DFT results

| crystal | case | functional | mean La–O_phosphoryl distance [Å] | mean La–O(water) bond distance [Å] | number of hydrogen bonds donated to outer-sphere water molecules |
|---|---|---|---|---|---|
| monoanion [La(C2H4O7P2)(H2O)5]⁻ in water solution | dodecahedral, singlet, ligand bound by 3 phosphoryl O, protonated at alcohol O; ligand, in any protonation state: 1-hydroxyethane-1,1-diphosphonate | B3LYP-D4/C-PCM with 12 explicit outer waters | 2.580 | 2.651 | 7 |